DFT results

- antimony trisulfide (Sb2S3) (space group P-1): LDA calculated Eg^dir 1.647 eV [measured: Sb2S3 (Pnma): smallest direct gap 1.72 eV (single crystal, direct, optical absorption)]